{"compound": "La(OH)Se", "space_group": "P21/m", "method": "HSE06", "computed band gap [eV]": 3.29}
{"compound": "rhombohedral barium titanate", "space_group": "R3m, no. 160", "method": "HSE06+D3", "computed band gap [eV]": 3.83, "experiment": "BaTiO3 (perovskite, P4mm): band gap = 3.3 eV (approximate)"}
{"compound": "lead selenide (PbSe)", "space_group": "Cmcm, no. 63", "method": "rev-vdW-DF2", "computed band gap [eV]": 0.71, "experiment": "PbSe (phase not stated): band gap = 0.26 eV (direct, at L point)"}
{"compound": "GaSeCl7", "space_group": "R3m, no. 160", "method": "r2SCAN+D4", "computed band gap [eV]": 2.76}
{"compound": "CsSi4(SeH)3Se7", "space_group": "P1, no. 1", "method": "r2SCAN+rVV10", "computed band gap [eV]": 3.04}
{"compound": "LiAu2PS4", "space_group": "I222", "method": "HSE06", "computed band gap [eV]": 1.33}
{"compound": "K2NbO3(OH)", "space_group": "Fdd2, no. 43", "method": "HSE06", "computed band gap [eV]": 3.31}
{"compound": "K3Si3B2O10Cl", "space_group": "P1, no. 1", "method": "HSE06", "computed band gap [eV]": 6.68}